MoPd8 in I4/mmm was studied in PBEsol, where its lowest ω_opt(Γ) (< 0 if imaginary) equals 118.9 cm-1.
Within PET-OMAD-S (machine-learned potential), ordered Ge0.75Si0.25 in P-4m2 (uniaxial strain ∥ [001]: +1.5%) is found to have a strain energy of 1.162 meV/atom and a stress along the uniaxial loading direction (positive for tension) of 1.198 GPa.